First-principles data

spinel ZnIn2O4 (Fd-3m)
functional: DFT (r2SCAN)
magnetization M: 0.00 μ_B/atom

α-quartz GeO2 (P3121)
functional: DFT (r2SCAN)
magnetization M: 0.00 μ_B/atom